DFT results

We ran hybrid DFT (HSE06) on neutral V_Al (site 1 of 4) in Al4TeSeS2 (No. 156) (32 atoms per supercell) and found that its theoretical max. energy gap near EF is 0.769 eV, its theoretical gap between the highest occupied and lowest unoccupied levels is 0.000 eV and its largest local spin magnetic moment μ_spin is 0.091 Bohr magnetons.

We ran HSE06@PBE on neutral In_Ga (site 1 of 2) in Ga2AlInO6 (No. 146) (40 atoms per supercell) and found that its theoretical max. energy gap near EF is 4.251 eV and its theoretical gap between the highest occupied and lowest unoccupied levels is 4.251 eV.